Calculated properties

- an O vacancy holding one H in amorphous In-Sc oxide (In:Sc = 5:1), mean over sites: DD-PBE0 (remark: a learned potential made the glass; not checked against measurements; some of its traps are shallow in r2SCAN, and may ionise in a larger cell; leaves out sites that trap nothing; at some sites another trap is over 1 eV lower) transition level below conduction band (+1/-1) -0.53 eV, transition level below conduction band (+1/-1, after any downhill hop at each charge) -0.66 eV
- oxygen vacancy in 3:1:2 amorphous In-Hf-Zn oxide (In:Hf:Zn cation ratio), O coordination 2 In + 2 Zn, mean of 3 sites: HSE (remark: a learned potential made the glass; not checked against measurements; the RPA puts such levels lower in energy; some of its traps are shallow in r2SCAN, and may ionise in a larger cell; leaves out sites that trap nothing; at some sites another trap is over 1 eV lower) transition level below conduction band (+2/0, after any downhill hop at each charge) -0.23 eV, transition level below conduction band (+2/0, with both charges kept at one site) 0.08 eV
- interstitial O in amorphous In-Ga-Zn-O with an In:Ga:Zn atomic ratio of 2:1:2, at a site where it rests at charge 0 as a peroxide ion, with O bonded to Ga at 1.97 Å, In at 2.24 Å, and O bonded to Zn at 1.98 Å, Zn at 2.00 Å, Zn at 2.43 Å: HSE (remark: a learned potential made the glass; not checked against measurements, and a related check on crystals missed; the RPA puts such levels lower in energy; one site in one model; a lower form exists; includes a lasting rearrangement of the glass) transition level below conduction band (0/-2) 0.82 eV
- substitutional H on an O site (H_O) in low-density amorphous InGaZnO4 (5.24 g/cm³), mean over 3 sites in a 2 In + 2 Zn environment: HSE (remark: a learned potential made the glass; not checked against measurements; the RPA puts such levels lower in energy; some of its traps are shallow in r2SCAN, and may ionise in a larger cell; at some sites another trap is over 1 eV lower) transition level below conduction band (+1/-1, after any downhill hop at each charge) -0.38 eV